Simulation summary

When a Si atom (bonded to 1 H at 1.52 Å, 1 O at 1.69 Å and 3 Si at 2.36 to 2.49 Å; bonded to the added H; 0.4 Å into the Si from the interface) at interstitial H (charge -1; 0.6 Å into the amorphous SiO2 from the interface) in a stack of SiO₂ layer on the (111) surface of silicon is calculated with r2SCAN ΔSCF on HSE06 geometries (remark: atoms' shifts narrowly missed their lab check; one small model of the interface; a lower structure may be missing; the frozen core made Si's shifts 12% too large in test molecules), the core-level Si 2p binding-energy shift (relative to the same atom without the defect) is -0.85 eV.
We ran r2SCAN ΔSCF on a substitutional Y dopant (Y_Si) in diamond cubic silicon (charge -1, atom: Si with 3 Si at 2.33 to 2.34 Å and 1 Y at 2.78 Å, 2.8 Å from the defect) (remark: such values missed their lab check; one k-point can split like atoms by about 0.3 eV; the frozen core may make Si's shifts 10 to 20% too large) and found that its core-level Si 2p binding-energy shift (relative to the perfect crystal) is -1.07 eV, its initial-state part of the Si 2p shift (relative to the perfect crystal) is -1.05 eV and its final-state (screening) part of the Si 2p shift (relative to the perfect crystal) is -0.02 eV.